First-principles data

When a vacancy on a Ge site near the interface of pseudomorphic Ge on (001) Si (2.2 Å into Ge from interface 1, 4-fold Ge-coordinated site) is calculated with DFT-HSE06 (remark: one site in one model; this method missed its lab check), the thermodynamic transition level ε(0/-1) relative to the Ge valence band maximum is 0.04 eV, the trap level depth E_c − E_t for the 0/-1 transition, relative to E_c of germanium is 0.41 eV, the thermodynamic transition level ε(0/-1) relative to the Si valence band maximum is 1.00 eV, the trap level depth E_c − E_t for the 0/-1 transition, relative to E_c of silicon is 0.12 eV, the thermodynamic transition level ε(-1/-2) relative to the Ge valence band maximum is 0.29 eV and the trap level depth E_c − E_t for the -1/-2 transition, relative to E_c of germanium is 0.15 eV. We ran r2SCAN + T-matrix on Asᵢ in diamond-cubic Ge (net charge -1 e) (remark: not checked against measurements; rough, as an atom is too loosely held to be harmonic) and found that its minimum resonant phonon-scattering frequency, sharp or broad, from the phase shifts δ(ω) is 1.2 THz. When an O vacancy (charge 0; 1.7 Å into the amorphous SiO2 from the interface at the N face (000-1) of GaN; nearest its centre are Ga at 1.3 Å, Si at 1.4 Å and O at 2.4 Å) in a stack of SiO₂/GaN stack with interfaces on the polar GaN faces is calculated with PBEsol on HSE06 geometries (remark: atoms' shifts narrowly missed their lab check; one small model of the interface), the defect-induced chemical shift of the oxygen 1s binding energy (initial state, one atom, highest value among 4 environments at 2.6 Å from the defect centre) is 0.26 eV, the initial-state O 1s XPS shift produced by the defect at a single atomic site 2.7 Å from its center is -0.06 eV, the initial-state N 1s XPS shift produced by the defect at a single atomic site 2.8 Å from its center is -0.03 eV, the initial-state N 1s XPS shift produced by the defect at a single atomic site 3.1 Å from its center is -0.31 eV, the initial-state Si 2p XPS shift produced by the defect at a single atomic site 3.1 Å from its center is -0.09 eV and the initial-state Ga 2p XPS shift produced by the defect at a single atomic site 3.3 Å from its center is -0.12 eV. When the reaction H2O2* → OOH* + H* on Mo(110) precovered with 4.5 N(CH3)2 per nm² (1.12 nm² cell) is calculated with harmonic transition-state theory on RPBE//rev-vdW-DF2 (remark: the path may rise further; only an estimate, as no saddle converged; further bonds break past the saddle; the reactant is unbound in this method, so this means little), the base-10 logarithm of the forward reaction rate constant in s⁻¹ at 200 °C is 9.9, the base-10 logarithm of the forward reaction rate constant in s⁻¹ at 300 °C is 10.3 and the base-10 logarithm of the forward reaction rate constant in s⁻¹ at 400 °C is 10.6. When an ordered alloy with Bi substituting for 1 of 8 P atoms in InP (#216) (In₈P₇Bi (F4̄3m), uncharged cell, pure shear stress on (111) along [112̄], other stresses zero) is calculated with DFT-r2SCAN, the shear force per unit deformed area at 1.4% shear strain is 0.32 GPa, the shear force per unit deformed area at 3.5% shear strain is 0.80 GPa, the shear force per unit deformed area at 7% shear strain is 1.49 GPa, the shear force per unit deformed area at 10.5% shear strain is 2.08 GPa, the shear force per unit deformed area at 14% shear strain is 2.57 GPa and the shear force per unit deformed area at 17.5% shear strain is 2.96 GPa. We ran DFT-HSE06 on Zr_Ga in cubic GaAs (charge 0, spin 1/2, about D2 symmetry, nucleus: Ga with 4 As at 2.44 to 2.46 Å, 4.06 Å from the atom with the most spin, mean of 4 alike) and found that its spin density integrated over the atom's Voronoi cell is 0.015 electrons, its net s-electron spin within the atom's projector augmented-wave sphere is 0.009 electrons and its N_p↑ − N_p↓ in the atom's PAW sphere is 0.007 electrons. We ran r2SCAN + Landauer transport on B at the Σ5 symmetric tilt GB in bcc W with boundary plane (210) and tilt axis [001] (sitting substitutionally on W positions, solute excess counted as 1.11 solute atoms per nm²) (remark: this method missed its lab check on pure metals' clean boundaries; the solute changed the boundary's structure; the functionals differ widely on the added resistance; may not be converged) and found that its solute contribution to the specific grain boundary resistance is -0.070 fΩ m², its area-normalized resistance is 1.35 fΩ m², its electron reflection coefficient R (mean) is 53.4 % and its ballistic Landauer conductance per unit area is 0.3971 ×10¹⁵ S/m². We ran DFT-r2SCAN on an O_C-B_Si pair in 4H-SiC (4H polytype, charge 0, Cs symmetry, local vibrational mode: the only one, mostly of atoms other than the defect's B and O, in a phonon gap) (remark: its lab check passed, but had no case like this) and found that its wave number within the harmonic approximation is 711 1/cm and its harmonic wavenumber ν̃ after ¹¹B → ¹⁰B isotope substitution of the defect boron atom is 712 1/cm. We ran r2SCAN+rVV10 on interstitial oxygen close to the interface of a-SiO₂ on 1L MoS₂ (0.2 Å into the monolayer MoS2 from interface 1, bonded to 1 S at charge 0, bonded to 1 S at charge -2, Fermi level at the VBM of monolayer MoS2, against O2 molecules) (remark: one site in one model; not checked against measurements) and found that its formation energy of the defect with charge q = 0 is -0.78 eV. When palladium diffusion via vacancies in NbSi₂ (#180) (substitutional on the Si site, paired with V_Si) is calculated with DFT-r2SCAN (remark: not checked against measurements; activation energies built on it missed their lab check), the E_m along [001] is 1.07 eV, the upper bound on the 3D migration barrier is 1.33 eV and the maximum saddle-point energy of the dopant-moving jumps, with the lowest dopant–vacancy pair as zero is 1.07 eV. We ran PBEsol on HSE06 geometries on Se_N in wurtzite AlN (#186) (charge 0, spin 1/2, about Cs symmetry, nucleus: Al with 4 N at 1.86 to 1.90 Å, 4.96 Å from the atom with the most spin, mean of 2 alike) and found that its spin density integrated over the atom's Voronoi cell is 0.012 electrons. When a Zn_Ga-Si_Ga pair in β-Ga₂O₃ (charge +1, at a 4-fold site of Ga, C1 symmetry, local vibrational mode: the highest of 4, mainly a stretch of O-Si) is calculated with HSE06 at r2SCAN's lattice (remark: its lab check passed, but had no case like this), the wave number within the harmonic approximation is 940 1/cm. We ran r2SCAN+rVV10 on Ruddlesden-Popper Sr₅Ti₄O₁₃ with 1 Sr replaced by Ca per 2 formula units (stress-free, space group P1, the ideal Ruddlesden-Popper cell's axes a ≤ b) (remark: not checked against measurements; includes local shifts around the defects) and found that its average Ti polar off-centering along a is 0.001 Å, its site-averaged Ti polar displacement δ_b is 0.018 Å and its average polar displacement of Ti along c is 0.002 Å. When an In atom (bonded to 6 O; 2.63 Å from the defect) at interstitial H (charge +1; as a hydroxyl; nearest metals In at 2.5 Å, Zn at 2.6 Å, In at 2.6 Å, Zn at 2.7 Å and Zn at 2.8 Å) in non-crystalline In–Ga–Zn oxide with [In]:[Ga]:[Zn] = 2:1:3 is calculated with HSE06 on r2SCAN geometries (remark: such values missed their lab check, which had only other elements; a learned potential made the glass; the sign means little, as η is near 1), the QCC C_Q for In-115 is -53 MHz. When a single Hf adatom on monolayer 1T-SnS2 is calculated with rev-vdW-DF2 (remark: the same calculation in r2SCAN+rVV10 missed its lab check on barriers), the E_a for hopping along the fast-diffusion direction is 0.832 eV. When the reaction Si2H6* → SiH3SiH2* + H* on Ru(10-15) precovered with 5.9 Si per nm² (1.35 nm² cell) is calculated with rev-vdW-DF2, the Si-H bond length in the transition state (breaking bond) is 2.03 Å, the imaginary frequency of the transition state (magnitude, rigid slab) is 366 1/cm, the transition-state net Bader charge of the adsorbate is 0.35 e and the ZPE correction to the forward barrier is -0.04 eV. We ran RPBE//rev-vdW-DF2 on the surface dissociation step SiI₄* + * → SiI₃* + I* on Si/Ti-terminated Ti₅Si₃(0001) (remark: not checked against measurements; the program warned about an electronic state) and found that its reaction energy relative to isolated adsorbed species, without coadsorbate interactions is -3.02 eV. We ran DFT-HSE06 on interstitial Ni in monoclinic HfO2 (P21/c) (net spin 0 μB at charge 0 and 1 μB at charge -1) (remark: one charge is never the lowest (negative U); the host also self-traps holes; such values missed their lab check) and found that its full width at half maximum of the emission band at 0 K for hole capture at charge -1 is 0.55 eV. We ran HSE06+D3(BJ) on an O vacancy near the interface of amorphous Al2O3 on SnO(001) (2.6 Å into the amorphous Al2O3 from interface 2, at a site bonded to 3 Al, Fermi level at the VBM of SnO, against O2 molecules) (remark: one site in one model; a lower structure may be missing; not checked against measurements) and found that its formation energy of the defect with charge q = +2 is 5.89 eV. We ran DFT-HSE06 on a Vac_Zn-Vac_Zn pair in sphalerite ZnSe (lowest-energy configuration for each charge state) (remark: the pair may not be bound; not checked against measurements) and found that its (-2/-3) charge transition level above the VBM at -1.5% hydrostatic volume change is 1.576 eV, its (-2/-3) charge transition level above the VBM at +1.5% hydrostatic volume change is 1.641 eV, its defect level (-2/-3) above E_v with -2% biaxial strain in the (001) plane, in the energetically preferred orientation is 1.608 eV, its defect level (-2/-3) above E_v with +2% biaxial strain in the (001) plane, in the energetically preferred orientation is 1.593 eV, its (-2/-3) charge transition level above the VBM at -1% strain under uniaxial stress along [110], most favorable defect orientation is 1.592 eV and its (-2/-3) charge transition level above the VBM at +1% strain under uniaxial stress along [110], most favorable defect orientation is 1.603 eV. When a surface Ga atom (bonded to 3 N, and to O of the adsorbate; 0.1 Å below the adsorbate-free surface's top heavy atom) beside intact adsorbed hexafluoroacetylacetone (enol) on bare GaN(10-10) (coverage 1.01 per nm²) is calculated with PBEsol ΔSCF on r2SCAN+rVV10 geometries (remark: its lab check passed, but had no case like this; its calibration, in a metal, may not carry over; at best metastable, as a reacted form is lower), the E_B(Ga 2p3/2) (adsorbate-free surface E_vac = 0, calibrated to one experimental line) is 1121.90 eV. When the gas-phase dissociative ionization e⁻ + Ru(CO)(tBu-dad) → Ru(tBu-dad)⁺ + CO + 2 e⁻ (tBu-dad: 1,4-di-tert-butyl-1,4-diazabutadiene) is calculated with ωB97M-V//ωB97X-D3(BJ) (remark: not checked against measurements; far from the other functionals; a ground state's spin is unsure), the 0 K thermochemical threshold energy is 7.23 eV. We ran DFT-HSE06 on a C vacancy near the interface of SiO2 on 4H-SiC(11-20) (5.3 Å into the 4H-SiC from interface 1, at a site bonded to 4 Si) (remark: one site in one model; this method missed its lab check) and found that its isotropic 29Si hyperfine parameter at the most spin-polarized atom in charge state -1 is -323.7 MHz. When Re_Pb in PbZrO₃ (#55) (4h lattice site, first shell of 8 O atoms, mean neighbour separation 2.73 Å) is calculated with r2SCAN with HSE06 band edges (remark: spin-orbit coupling matters here, and is left out; less sure for a partly filled d or f shell; the host's gap is unsure), the trap level E_t − E_v (4+/3+) is 1.67 eV, the trap depth E_c − E_t (4+/3+) is 2.19 eV, the trap level E_t − E_v (3+/2+) is 1.96 eV, the trap depth E_c − E_t (3+/2+) is 1.90 eV, the trap level E_t − E_v (2+/0) is 2.48 eV and the trap depth E_c − E_t (2+/0) is 1.38 eV.